DFT results

Diffusion of the Ga_Rh-V_Rh complex in Rh (path: the lowest for long-range travel) was studied in RPBE (remark: the same calculation in PBEsol missed its lab check), where its activation volume for migration (positive when the barrier increases with pressure) equals 2.4 Å^3, its biaxial strain sensitivity of the activation energy for migration, (111) plane, tension positive, signed minimum over orientations equals -71 meV/%, its rate of change of the diffusion barrier with equibiaxial tensile strain in the (111) plane, highest value over orientations equals -34 meV/%, its minimum strain derivative of the migration barrier over orientations, uniaxial stress along [100] (tensile strain positive) equals -97 meV/% and its (∂E_m/∂ε)_max over orientations, uniaxial stress along [100], tension positive equals 27 meV/%.

Interstitial H (charge -1) in amorphous indium gallium zinc oxide with an atomic ratio of In:Ga:Zn = 1:2:1 was studied in r2SCAN meta-GGA (remark: not checked against measurements; a learned potential made the glass; without the cell's charged background, about 0.2 eV higher per unit of positive charge; with the core hole its sign may differ; most sites include a lasting rearrangement of the glass; most sites probably have a lower form), where its defect-induced change in the average initial-state 1s binding energy of the same oxygen atoms within 4 Å of the defect (mean across 15 sites) equals -0.06 eV, its O 1s core-level shift ΔE_B in the initial-state approximation, averaged over all O within 4 Å of the defect and referenced to those atoms without the defect (lowest value among 15 sites) equals -0.23 eV and its maximum over 15 defect sites of the mean initial-state O 1s core-level binding-energy shift of O atoms within 4 Å of the defect, relative to the same atoms without the defect equals 0.20 eV.

tetragonal (P42/nmc) Hf0.5Zr0.5O2 with Sc on 6.25% of the cation sites and compensating vacancies on 1.56% of the O sites (clamped to the polar phase's (111) plane at +3% biaxial strain, in its own lowest orientation, one quasi-random Hf15Zr15Sc2O63 cell) was studied in r2SCAN+rVV10 (remark: this method missed its lab check; the tetragonal cell is distorted, and is tetragonal only on average), where its total energy relative to the ferroelectric orthorhombic (Pca2_1) film equals 0.5 meV per formula unit.

Within r2SCAN meta-GGA, a nitrogen interstitial defect (N_i) in 4H-SiC (4H polytype, charge +1, C1 but nearly Cs symmetry, local vibrational mode: the 2nd highest of 3, mostly of atoms other than the defect's N) (remark: may lie within the host's longitudinal optical band) is found to have a change in harmonic vibrational frequency when carbon-13 replaces one carbon-12 atom 1.32 Å from the defect's nitrogen of -27.1 1/cm.